DFT results

When HfNb3V8 [P3m1] is calculated with r2SCAN meta-GGA, the ratio of absorption cross-section to particle volume for a small sphere suspended in water at wavelengths of 400 to 700 nm is 9.7 μm²/μm³ and the ratio of absorption cross-section to particle volume for a small sphere suspended in water at wavelengths of 700 to 1350 nm is 3.1 μm²/μm³. When Ba2CdSi2O7 [P-421m] is calculated with r2SCAN meta-GGA, the band gap E_g neglecting spin-orbit coupling (r2SCAN) is 3.94 eV. We ran r²SCAN+rVV10 shifted to the HSE06 gap on CeOBr2 [P63/mmc] and found that its long-wavelength limit of the optical refractive index n_∞ is 2.49, its ε_∞ is 6.22, its RI at 589 nm is 3.53, its static electronic birefringence is 0.133, its birefringence Δn at 589 nm is 0.458 and its direct optical absorption onset E_onset at 1 μm⁻¹ is 2.05 eV. When Y2Ir3Ge4 [Cmce] is calculated with r2SCAN meta-GGA, the product of resistivity and electron mean free path along the least favourable axis is 33.5 ×10⁻¹⁶ Ω m². When Li4CuAt5 [R3m] is calculated with r²SCAN+rVV10, the hole effective mass m_h* in the (001) plane is 0.72 m_0. We ran r2SCAN meta-GGA on Ba6RhS [R-3] and found that its magnetic moment at the Rh site is 0.17 Bohr magnetons. When Ca3Zn2Al7 [R-3m] is calculated with r2SCAN meta-GGA, the ε_2^inter(0.5 eV) is 56, the ε_2^inter(0.75 eV) is 60, the ε_2^inter(1 eV) is 44, the ε_2^inter(1.25 eV) is 41, the ε_2^inter(1.5 eV) is 35 and the ε_2^inter(2 eV) is 25. When InCrF3 [C2/m] is calculated with r²SCAN+U+rVV10, the In 5s electron count per atom (filled states) is 1.4, the VBM-referenced center of mass of the occupied In 5s partial DOS is -3.22 eV, the In 5p electron count per atom (filled states) is 0.9, the VBM-referenced center of mass of the occupied In 5p partial DOS is -4.06 eV, the Cr 3d electron count per atom (filled states) is 4.3 and the VBM-referenced center of mass of the occupied Cr 3d partial DOS is -1.67 eV. We ran r2SCAN meta-GGA on Pt12Ga3Si [P4/mmm] and found that its DOS at E_F with SOC is 0.45 per eV per atom. We ran r²SCAN+rVV10 on TaC2H6SeCl5 [Cmc21] and found that its hole effective mass along b is 1.8 m_0, its m_h* (∥ a) is 3.8 m_0 and its m*_h,∥c is 14 m_0. When Cs4Rb3NaBr8 [R-3m] is calculated with r²SCAN+rVV10 shifted to the HSE06 gap, the long-wavelength limit of the optical refractive index n_∞ is 1.63, the ε_∞ is 2.64, the RI at 589 nm is 1.65, the static electronic birefringence is 0.003, the birefringence Δn at 589 nm is 0.004 and the V_d is 37. When RbKAs3 [Fmmm] is calculated with r²SCAN+rVV10, the smallest arsenic–arsenic separation d_min is 2.39 Å, the K–As nearest-neighbor distance is 3.45 Å and the Rb–As nearest-neighbor distance is 3.59 Å.